DFT results

amorphous SiO2 with 4.1 OH per nm², reaction O-[C4H12NSi]* + MoOCl4 → O-MoCl4(O[C4H12NSi])* at a full inhibitor layer of bis(dimethylamino)dimethylsilane (bound by SiMe2(NMe2)2 + H* → SiC4H12N* + C2H7N; 2.1 per nm²), less one molecule per cell,, 1.45 nm² cell by HSE06-D3(BJ)//r2SCAN+rVV10 (remark: not checked against measurements; its electronic state is in doubt; one patch of a glass that a learned potential made; the reference layer relaxed to a lower form; the slab has a lower form) → energy of the transition state with respect to the separated reactants 1.83 eV